First-principles data

| compound | space group | case | theory | remark | result |
|---|---|---|---|---|---|
| CsMnVCl6 | P312 | - | r2SCAN+rVV10 | doubtful: it includes the strain energy of another functional's geometry | E_f -1.83 eV per atom |
| monoclinic Cs2NaO4V | P21/m, No. 11 | Cu(i)[0] defect, 32-atom supercell, referenced to the pure elements | r²SCAN | - | defect formation enthalpy ΔH_f 3.29 eV |
| BeZn3Se4 | P-43m | As substituting for Se, 1 in 16 | MS-PBEl | - | theoretical largest spacing between adjacent energy levels near the Fermi level 2.066 eV; theoretical gap between the highest occupied and lowest unoccupied levels 0.000 eV |
| orthorhombic Ba2O5W | Pnma, No. 62 | Fe(W) defect, on 1 of 4 sublattice sites | PBEsol+U | - | net spin magnetic moment per cell 4 Bohr magnetons; highest spin moment of any atom 2.713 Bohr magnetons |
| trigonal MgS2SeZn2 | P3m1, No. 156 | Te(S) defect (site 4 of 4), on 1 of 16 sublattice sites | r²SCAN | - | a 3.955 Å; cell length c 19.50 Å; average distance from the impurity site to the 4 nearest atoms 2.576 Å; ΔV/V (per-atom volumes) 1.680 % |
| NiBi2 | Pa-3 | (110) surface, 6.9 Å film | HSE | - | D(E) averaged from about 0.4 eV below to about 0.4 eV above E_F 0.353 states/eV per atom |
| monoclinic CdHgPb2Se8Sn4 | P2/m, No. 10 | - | PET-OMAD-S (machine-learned potential) | - | B_0 54 GPa |
| CdSnWO6 | P42nm | (100) surface, 4.8 Å film | GAM | - | theoretical E_g (direct) 2.719 eV |
| Co4GaSe8 | I-4m2 | Te substituting for Se (4-fold site), 1 in 16 | GGA-PBEsol | - | ΔE_sub 0.52 eV |
| SnSi3CGe3 | R3m | (11-20) surface, 5.7 Å film | GGA-PBEsol | - | workfunction 4.90 eV |
| KLiPdCl6 | P312 | - | HISS | doubtful | hole conductivity effective mass (directional harmonic mean) 1.759 mₑ |
| MnRuCoSi | F-43m | neutral Co-on-Ru antisite, 32-atom cell, from the pure elements | SevenNet-l3i5 (machine-learned potential) | - | defect formation enthalpy ΔH_f 0.10 eV |